A neutral vacant Sn site (Va_{Sn}) in Ti4InSnC2 [P-6m2] (32-atom cell, from the pure elements) was studied in PBEsol, where its ΔE_f equals 2.09 eV.
A neutral vanadium-on-Zr antisite defect (site 2 of 2) in Hf3Zr4VN8 [R-3m] (32-atom cell, from the pure elements) was studied in PBEsol, where its ΔE_f equals 2.02 eV.
A neutral vacant Pt site (Va_{Pt}) in RuPtNi2Al4 [P4mm] (32-atom cell, from the pure elements) was studied in vdW-DF-cx (remark: doubtful: it includes the strain energy of another functional's geometry), where its ΔE_f equals 1.89 eV.
Within r²SCAN, a neutral vacant Ga site (Va_{Ga}) (site 5 of 5) in In2Ga5Sb7 [P1] (28-atom cell, from the pure elements) (remark: doubtful) is found to have a ΔE_f of 2.43 eV.